Simulation summary

amorphous InGaZnO4 cooled from the melt at 3 K/ps, O atom (neighbours In at 2.05 Å (which has 5 O), In at 2.06 Å (4 O), In at 2.17 Å (5 O); 3.0 Å from the defect) at an O vacancy (charge +2; the missing O was bonded to 2 In, 1 Ga and 1 Zn; nearest metals In at 2.4 Å, In at 2.5 Å, Zn at 2.5 Å, Ga at 2.9 Å and Ga at 3.4 Å), 1 eV smearing, energy calibration from the experimental ZnO peak position by r2SCAN with half a core hole (remark: such values missed their lab check; a learned potential made the glass) → O K-edge absorption onset at a cross section of 0.25 Mb 530.76 eV, O K-edge XAS intensity-weighted average energy (IWAE, 528–548 eV) 537.91 eV, O K-edge XANES peak energy (peak 1 of 2) 533.0 eV, O K-edge absorption peak energy (2nd of 2 peaks) 535.8 eV